Computed values

Within WC, trigonal SnSi3O8 (#143) (remark: doubtful: it includes the strain energy of another functional's geometry) is found to have an enthalpy of mixing ΔH_mix from the P6322 end members SiO2 and SnO2 of 9.378 meV atom⁻¹.